DFT results

RPBE ΔSCF on r2SCAN+rVV10 geometries run on bare Ta(110), surface Ta atom (bonded to H and 10 Ta; level with the adsorbate-free surface's top heavy atom; one of 2 alike) beside reacted EtSH (split into C2H5S (on Ta) and H (on Ta)), coverage 0.81 per nm² (remark: its lab check passed, but had no case like this; other products may be lower) finished: Ta 4f7/2 BE (vs. E_F, one-point calibration to experiment) = 22.01 eV, binding energy offset of the tantalum 4f7/2 photoemission peak from the substrate's own peak = 0.44 eV
RPBE ΔSCF on r2SCAN+rVV10 geometries run on clean, distorted cubic TaN(100) surface, surface Ta atom (bonded to 5 N, and to Cl of the adsorbate; 0.6 Å below the adsorbate-free surface's top heavy atom) beside reacted ClF3 (split into Cl (on Ta) and 3 × F (on Ta)), surface concentration Γ = 0.65 nm⁻² (remark: its lab check passed, but had no case like this; the thin slab distorts; the surface is metastable, as it has a lower form; the slab is probably too thin, so it may be 0.4 eV off; its calibration, in a metal, may not carry over; other products may be lower) finished: Ta 4f7/2 BE (vs. E_F, one-point calibration to experiment) = 24.02 eV
RPBE ΔSCF on r2SCAN+rVV10 geometries run on Ru(0001)-(2×2) with 0.25 ML of O in hcp sites, Ta atom (bonded to 5 Cl, and to O of the surface) of intact adsorbed TaCl5, surface concentration Γ = 0.99 nm⁻² (remark: its lab check passed, but had no case like this; its calibration, in a metal, may not carry over; less sure for a transition metal in a compound) finished: Ta 4f7/2 BE (vs. E_F, one-point calibration to experiment) = 24.48 eV